[r2SCAN] Zr2Rh3Pd3 (Pmmm): mean Bader charge (Zr) = 1.77 e, mean Bader charge (Rh) = -0.61 e, mean Bader charge (Pd) = -0.57 e
[r2SCAN] K2NbF6 (P42/mnm): site moments (Nb) = 0.47 μB
[r²SCAN+rVV10] C11H11NO4 (P-1): volume = 8 Å³ per atom
[r2SCAN] La2Co (Pnma): mean interband ε2 from 800 to 2500 nm = 30